First-principles data

[Co(HO₂)(H₂O)₅]²⁺ dissolved in water, octahedral, quintet, ligand bound by 1 O, protonated at O; ligand, in any protonation state: peroxide / B3LYP-D4/C-PCM with 12 explicit outer waters (remark: a ligand is largely a radical, so the oxidation state is only formal) / mean cobalt–ligand oxygen bond length 2.216 angstrom / average Co–OH₂ bond length 2.113 angstrom / H-bond count with outer waters (solute as donor) 10 / total number of HBs accepted from the outer solvating waters 1